Task: estimate the SevenNet-0 (machine-learned potential) result for Ga6PAs5 (C2) (+2% uniaxial strain along [100]).
Answer: E_strain 1.993 meV per atom and σ (uniaxial, tension positive) 1.384 GPa

Q: What does DFT-PBEsol give for TiAg2N2 (P-3m1, #164)?
A: The volume is 12.1 A^3/atom.

Q: What does PET-OMat-S (machine-learned potential) give for Ti2W2C3 (R-3m)?
A: The softest optical mode frequency at q = 0 (negative if unstable) is 62.40 cm^-1.

Q: What does PET-OMat-S (machine-learned potential) give for V3Fe4 (I4/mmm) (-2% biaxial strain in the (001) plane)?
A: The volume is 11.9 A^3/atom.

Q: What does MACE-MPA-0+D3(BJ) (machine-learned potential) give for Bi2SnCaO8 (Immm, #71)?
A: The volume is 14.3 A^3/atom.

Task: estimate the rVV10 result for C6H12N2S4Sn (C2/c, #15).
Answer: unit cell dimension a 8.984 Å, unit-cell edge length b 11.60 Å, unit cell dimension c 12.16 Å, mass density 1.979 g cm⁻³, ⟨dNN⟩ 1.302 Å and conventional unit-cell parameter β 108.0 °

Task: estimate the DFT-r2SCAN result for ZrTiFe2Ir2In2 (P-4m2) (on the lattice of ZrTiFe2Ir2Al2).
Answer: ⟨dNN⟩ 2.612 Å and ⟨dNN⟩ (In site, 8-fold coordination) 2.628 Å

Task: estimate the PET-OMat-S (machine-learned potential) result for AgRuW2 (P4/mmm, #123).
Answer: volume 15.5 A^3/atom